SrGa4O7 (space group C2/c), S substituting for O (site 1 of 4), 1 in 14 by DD-r2SCANH → calculated widest gap near the Fermi level 4.452 eV, calculated gap between filled and empty levels 4.452 eV